{"compound": "CoPtNiSi3", "space_group": "R3m", "method": "DFT (PBEsol)", "formation energy [eV per atom]": -0.4}
{"compound": "tetragonal AuCuIn4", "space_group": "#123", "method": "DFT (PBEsol)", "volume per atom [Å³ per atom]": 22}
{"compound": "SiSSe", "space_group": "Ima2", "system": "at 2 GPa", "method": "rVV10", "remark": "without LO-TO splitting", "maximum zone-center phonon frequency (no LO-TO splitting) [1/cm]": 556}
{"compound": "orthorhombic ordered Sc0.5Al0.5N", "space_group": "#26", "method": "PET-MAD-S 1.6 (machine-learned potential)", "remark": "doubtful: it relaxed to a cell whose proportions differ from the given one's by over 8%", "volume per atom [Å³ per atom]": 12}